Calculated properties

formula & space group & case & theory & remark & result \\
\hline
3C-SiC & F-43m & Nb on C's site, charge +3, Nb relaxed off the site, like an interstitial beside a vacancy & PBEsol & - & interatomic distance from Nb to each of its 3 nearest C among the neighbours of Nb and of its original site 2.12 Å; Nb–C stretching force constant for the 3 nearest C atoms among the neighbors of Nb and of its initial site 10.9 eV/Å²; interatomic distance from Nb to each of its 3 nearest Si among the neighbours of Nb and of its original site 2.33 Å; Nb–Si stretching force constant for the 3 nearest Si atoms among the neighbors of Nb and of its initial site 17.0 eV/Å²; interatomic distance between Nb and the 4th nearest of the silicon atoms neighboring it or its starting position 3.12 Å; stretching constant k(Nb–Si) for the 4th nearest Si among atoms neighboring Nb or its starting site 0.0 eV/Å² \\
C & Fd-3m, no. 227 & substitutional Nb (NbC), charge -1, 2 unpaired electrons & HSE06 & from a small supercell, whose images affect the defect strongly & Nb-C bond length (4 nearest C atoms) 1.88 Å; radial force constant k$_{r}$ between Nb and each of its 4 nearest C neighbours 31.3 eV/Å² \\